r2SCAN run on Mo2Sc4C3O3 (space group P-3m1, #164) finished: net spin moment = 0.00 Bohr magnetons per atom